Simulation summary

crystal & symmetry & theory & lattice parameter a [Å] & c lattice constant [Å] & theoretical density [g/cm3] & ⟨d$_{NN}$⟩ [Å] & shortest C–neighbor distance in the first coordination shell [Å] & first-shell C bond distance (max.) [Å] \\
\hline
Mo2Ru2CN3 & P3m1 & r2SCAN & 2.905 & 11.40 & 8.932 & 2.044 & 2.044 & 2.282 \\